Computed values

At the r2SCAN+rVV10 level, NaUI$_4$ in C2/m shows an electron affinity of an isolated layer of 3.95 eV and a single-layer thickness (outermost atoms, center to center) of 3.68 Å.